Computed values

With G0W0@r2SCAN, we obtain for monoclinic LaGaTe2 (lanthanum gallium telluride) (space group P21/m) a quasi-particle gap from single-shot GW of 1.72 eV.